With one-shot HSE06 on r2SCAN+rVV10 orbitals and geometries, we obtain for a free-standing (112) film of 8 cation layers cut from tetragonal (P42/nmc) ZrO2 (indexed on a 3.6 × 3.6 × 5.2 Å cell, at -1.5% biaxial strain, bare) (remark: this method missed its lab check; the k-mesh can miss a band edge) an ionisation energy (from the bulk band edge, mean of both faces) of 7.85 eV.
Calculations on a free-standing (111) film of 5 cation layers cut from monoclinic (P21/c) Hf0.5Zr0.5O2 (Hf and Zr in alternate planes, at +1.5% biaxial strain, bare) with one-shot HSE06 on r2SCAN+rVV10 orbitals and geometries (remark: not checked against measurements; the k-mesh can miss a band edge) yield an ionisation energy (mean of both faces) of 7.78 eV, an electron affinity (mean of both faces) of 2.35 eV and a calculated band gap (counting any surface states) of 5.43 eV.
Calculations on an unsupported (001) nanosheet comprising 6 cationic layers of orthorhombic Pca21-HfO₂ (polar axis c, with 2 × (O replaced by 2 F) on each face per 26 Å² cell, faces named by its polarization as cut) with one-shot HSE06 on r2SCAN+rVV10 orbitals and geometries (remark: not checked against measurements; the film left that phase as it relaxed, and what it became depends on the search; the k-mesh can miss a band edge) yield an ionisation energy (polarization's positive face) of 8.49 eV, an ionisation energy (polarization's negative face) of 8.49 eV, an electron affinity (polarization's positive face) of 2.57 eV, an electron affinity (polarization's negative face) of 2.57 eV and a calculated band gap (counting any surface states) of 5.91 eV.